Calculated properties

* TiN (100), bare, full inhibitor layer of methoxytrimethylsilane (bound by SiMe3(OMe) → SiC4H11O* + ½ H2), supercell area 1.78 nm², surface density 2.2 molecules per nm²: r2SCAN+rVV10 (remark: its electronic state is in doubt; this layer may not form) average C-Ti bond length to the surface 2.21 Å, average O-Ti bond length to the surface 2.22 Å, mean fragment charge (Bader) for the largest adsorbed piece of a molecule -0.62 e, change in cell dipole moment relative to the uninhibited surface, positive with the positive end outward -0.01 e Å